First-principles data

K1 Li1 Se1 (space group No. 129) was studied in r2SCAN meta-GGA, where its calculated smallest direct gap equals 3.282 eV.